1. amorphous SiO_x network with stoichiometry x = 1.5 (represented by Si44O66), one N2 molecule, at one cell's bottleneck, in a ring of 8 Si and 6 O atoms, centred 2.07 Å from the nearest atom of the undisturbed glass, closest contact N to O 2.44 Å: r²SCAN+rVV10 (remark: not checked against measurements; the glass is a bond-switching model; the top is approximate, as no saddle converged) overall permeation barrier along the optimal minimum-energy path (MEP) through the glass, referenced to the isolated gas species 1.35 eV, percolation barrier for diffusion through the glass, measured from the deepest site 1.64 eV, permeation-barrier zero-point correction ΔE_ZPE 0.06 eV
2. non-crystalline GeS2, one CO2 molecule, at the bottleneck of one simulation cell, centered 2.53 Å from the nearest atom of the unperturbed glass, shortest guest–host contact O···S 2.82 Å: r²SCAN+rVV10 (remark: not checked against measurements; a learned potential made the glass) overall permeation barrier along the optimal minimum-energy path (MEP) through the glass, referenced to the isolated gas species 0.27 eV, percolation barrier for diffusion through the glass, measured from the deepest site 0.72 eV, permeation-barrier zero-point correction ΔE_ZPE 0.03 eV
3. non-crystalline TiSi2O6, one HCl molecule, at one cell's bottleneck, in a ring of 3 Ti, 4 Si and 7 O atoms, centred 2.14 Å from the nearest atom of the undisturbed glass, closest contact H to O 1.67 Å: PBE0-D3(BJ) on r²SCAN+rVV10 geometries (remark: not checked against measurements; a learned potential made the glass; for the intact gas, which may also react with the glass) overall permeation barrier along the optimal minimum-energy path (MEP) through the glass, referenced to the isolated gas species 1.08 eV, percolation barrier for diffusion through the glass, measured from the deepest site 1.45 eV
4. non-crystalline As2Se3, one NH3 molecule, at the bottleneck of one simulation cell, centered 2.27 Å from the nearest atom of the unperturbed glass, shortest guest–host contact H···Se 2.64 Å: PBE0-D3(BJ) on r²SCAN+rVV10 geometries (remark: not checked against measurements; a learned potential made the glass; a lower path may be missing) overall permeation barrier along the optimal minimum-energy path (MEP) through the glass, referenced to the isolated gas species 0.32 eV, percolation barrier for diffusion through the glass, measured from the deepest site 1.11 eV
5. amorphous GeO2, one Ar atom, at one cell's bottleneck, in a ring of 7 Ge and 7 O atoms, centred 2.11 Å from the nearest atom of the undisturbed glass, closest contact Ar to O 2.73 Å: PBE0-D3(BJ) on r²SCAN+rVV10 geometries (remark: not checked against measurements; a learned potential made the glass) overall permeation barrier along the optimal minimum-energy path (MEP) through the glass, referenced to the isolated gas species 0.85 eV, percolation barrier for diffusion through the glass, measured from the deepest site 1.01 eV
6. non-crystalline MgSiO3, one H2O molecule: rev-vdW-DF2 on r²SCAN+rVV10 geometries (remark: not checked against measurements; a learned potential made the glass; for the intact gas, which may also react with the glass; in some cells a lower path may be missing, or one of the path's saddles is unconfirmed, so the barrier may be too low, or the gas reacts beyond the saddle, or the top is approximate, as no saddle converged) overall permeation barrier along the optimal minimum-energy path (MEP) through the glass, referenced to the isolated gas species (5-cell median) 1.42 eV, median Ea for diffusion (highest transition state on the easiest route through the glass vs. the most stable site, n = 5 cells) 2.14 eV